Calculations on S₃Se (space group Im-3m) with r2SCAN+D4 yield a cell volume per atom of 18.1 Å^3/atom. Calculations on an AlO₃Y(11-20) slab (space group R-3c) (5.3 Å slab) with r2SCAN meta-GGA yield a ⟨dNN⟩ of 1.911 Å, a film thickness (nucleus to nucleus) of 4.465 Å and a minimum interatomic distance of 1.804 Å. Calculations on NTiW (space group P3m1) with PET-MAD-S 1.6 (machine-learned potential) yield a heat of formation of -0.86 eV atom⁻¹. Calculations on an Ag₂BaSe₄Sn(010) slab (space group I222) (7.7 Å slab) with HSE06@PBE yield an EA of 3.90 eV.